r2SCAN meta-GGA gives YCo₂GaC in Cmcm a maximum local moment m_max of 0.61 Bohr magnetons, a spontaneous magnetization of 0.00 T, an absolute DOS spin polarization at E_F of 0.00 % and an energy of the lowest non-ferromagnetic order relative to the ferromagnetic state of -6 meV per magnetic atom.
r2SCAN+U gives ZnNiGeO4 in Imma a maximum local moment m_max of 1.70 Bohr magnetons, a spontaneous magnetization of 0.00 T and an energy of the lowest non-ferromagnetic order relative to the ferromagnetic state of -7 meV per magnetic atom.
r2SCAN+rVV10 predicts that Er₇Ni₂Te₂ in Imm2 (remark: 4f moments left out; the magnetic order is undecided) has a maximum local moment m_max of 0.02 Bohr magnetons, a spontaneous magnetization of 0.02 T and an absolute DOS spin polarization at E_F of 8 %.
r2SCAN meta-GGA predicts that Cr₃C₂ in Pnma has a maximum local moment m_max of 1.64 Bohr magnetons, a spontaneous magnetization of 0.00 T and an absolute DOS spin polarization at E_F of 0.00 %.
r2SCAN meta-GGA gives Bi2CoFeO6 in R3 a maximum local moment m_max of 3.74 Bohr magnetons, a spontaneous magnetization of 0.00 T and an energy of the lowest non-ferromagnetic order relative to the ferromagnetic state of -18 meV per magnetic atom.
r2SCAN meta-GGA gives Mn₃CoSi in P2₁3 (remark: the magnetic order is undecided) a maximum local moment m_max of 3.56 Bohr magnetons, a spontaneous magnetization of 0.64 T, an absolute DOS spin polarization at E_F of 27 % and an energy of the lowest non-ferromagnetic order relative to the ferromagnetic state of -60 meV per magnetic atom.
r2SCAN meta-GGA gives Ag₂CrF₈ in P1̄ a maximum local moment m_max of 1.41 Bohr magnetons, a spontaneous magnetization of 0.00 T and an energy of the lowest non-ferromagnetic order relative to the ferromagnetic state of -63 meV per magnetic atom.
HSE06 hybrid DFT predicts that CaGd₇Ni₈O₁₆ in P1̄ (remark: the magnetic order is undecided) has a maximum local moment m_max of 6.88 Bohr magnetons, a spontaneous magnetization of 0.91 T and an energy of the lowest non-ferromagnetic order relative to the ferromagnetic state of -11 meV per magnetic atom.
r2SCAN meta-GGA predicts that CoNb₈Mo₃O₃₂ in P1 (remark: the magnetic order is undecided) has a maximum local moment m_max of 1.02 Bohr magnetons, a spontaneous magnetization of 0.06 T and an energy of the lowest non-ferromagnetic order relative to the ferromagnetic state of 0.0 meV per magnetic atom.
r2SCAN+U predicts that CeMoO₄ in C2/c has a maximum local moment m_max of 0.99 Bohr magnetons, a spontaneous magnetization of 0.31 T and an energy of the lowest non-ferromagnetic order relative to the ferromagnetic state of 8 meV per magnetic atom.
r2SCAN meta-GGA gives Mn₂Ti₃O₈ in C2/m a maximum local moment m_max of 4.14 Bohr magnetons, a spontaneous magnetization of 0.00 T and an energy of the lowest non-ferromagnetic order relative to the ferromagnetic state of -6 meV per magnetic atom.
r2SCAN meta-GGA gives Ba₇LuAl₁₆O₃₂ in P1 (remark: the magnetic order is undecided) a maximum local moment m_max of 0.12 Bohr magnetons and a spontaneous magnetization of 0.01 T.
r2SCAN+U predicts that Na₃Cu₂FeO₆ in C2/m has a maximum local moment m_max of 4.01 Bohr magnetons, a spontaneous magnetization of 0.00 T and an energy of the lowest non-ferromagnetic order relative to the ferromagnetic state of -2 meV per magnetic atom.
r2SCAN meta-GGA predicts that Rb₂₄La₇ReSb₁₆O₄₈ in Cm (remark: the magnetic order is undecided) has a maximum local moment m_max of 1.20 Bohr magnetons and a spontaneous magnetization of 0.02 T.
r2SCAN meta-GGA predicts that K2NiF4-type Sr₂CrO₄ has a maximum local moment m_max of 1.59 Bohr magnetons, a spontaneous magnetization of 0.00 T, an absolute DOS spin polarization at E_F of 0.00 % and an energy of the lowest non-ferromagnetic order relative to the ferromagnetic state of -15 meV per magnetic atom.
r2SCAN meta-GGA gives Zr₃Ti₂Ga₃ in P6₃/mcm (remark: the magnetic order is undecided) a maximum local moment m_max of 0.60 Bohr magnetons, a spontaneous magnetization of 0.14 T, an absolute DOS spin polarization at E_F of 47 % and an energy of the lowest non-ferromagnetic order relative to the ferromagnetic state of 1 meV per magnetic atom.
r2SCAN+rVV10 gives CrOF in Pmmn a maximum local moment m_max of 2.43 Bohr magnetons, a spontaneous magnetization of 0.00 T and an energy of the lowest non-ferromagnetic order relative to the ferromagnetic state of -1 meV per magnetic atom.
r2SCAN meta-GGA predicts that Zn₂FeCr₃O₈ in R3̄m has a maximum local moment m_max of 3.90 Bohr magnetons, a spontaneous magnetization of 0.00 T and an energy of the lowest non-ferromagnetic order relative to the ferromagnetic state of -55 meV per magnetic atom.
r2SCAN meta-GGA predicts that Fe₃Ni₈ in P4/mmm has a maximum local moment m_max of 3.19 Bohr magnetons, a spontaneous magnetization of 1.46 T, an absolute DOS spin polarization at E_F of 61 % and an energy of the lowest non-ferromagnetic order relative to the ferromagnetic state of 22 meV per magnetic atom.
r2SCAN+rVV10 predicts that Sc₄SiS₂ in R3̄m has a maximum local moment m_max of 0.34 Bohr magnetons, a spontaneous magnetization of 0.12 T, an absolute DOS spin polarization at E_F of 1 % and an energy of the lowest non-ferromagnetic order relative to the ferromagnetic state of 6 meV per magnetic atom.
r2SCAN+rVV10 predicts that Eu₇Er₈NbTe₁₆ in R3̄m (remark: 4f moments left out; the magnetic order is undecided) has a maximum local moment m_max of 6.91 Bohr magnetons, a spontaneous magnetization of 0.11 T, an absolute DOS spin polarization at E_F of 2 % and an energy of the lowest non-ferromagnetic order relative to the ferromagnetic state of -12 meV per magnetic atom.
r2SCAN meta-GGA predicts that Cr5S8 in C2/m (remark: the magnetic order is undecided) has a maximum local moment m_max of 2.60 Bohr magnetons, a spontaneous magnetization of 0.41 T, an absolute DOS spin polarization at E_F of 99 % and an energy of the lowest non-ferromagnetic order relative to the ferromagnetic state of 0.0 meV per magnetic atom.
r2SCAN+U predicts that Fe₄O₅ in Cmcm has a maximum local moment m_max of 3.96 Bohr magnetons, a spontaneous magnetization of 0.00 T and an energy of the lowest non-ferromagnetic order relative to the ferromagnetic state of -86 meV per magnetic atom.
r2SCAN+rVV10 gives Ag₈Cu₈Zn₇ZrSn₈Se₃₂ in I4̄ a maximum local moment m_max of 0.28 Bohr magnetons, a spontaneous magnetization of 0.00 T, an absolute DOS spin polarization at E_F of 0.00 % and an energy of the lowest non-ferromagnetic order relative to the ferromagnetic state of -5 meV per magnetic atom.